Crystal & Functional & d(Si–Cl) of the new bond in the first product [Å] & Mayer bond order of the new Si-Cl bond in the first product & q_Si (Hirshfeld, product 1) [e] & Length of the hydrogen–hydrogen bond formed in the second reaction product [Å] & MBO(H–H) for the new bond in product 2 \\
\hline
gas-phase protolysis SiH(N(CH3)2)3 + HCl → SiCl(N(CH3)2)3 + H2 & ωB97X-D3(BJ) & 2.09 & 1.10 & 0.44 & 0.76 & 1.00 \\